DFT results

Calculations on F₂ on Si(100)-(2×1) with each dimer atom capped by a single H (coverage 0.85 per nm², reacted: split into 2 × F (on Si), 1 F-F bond opened) with r2SCAN+rVV10 yield a vacuum level shift upon adsorption of 0.21 eV.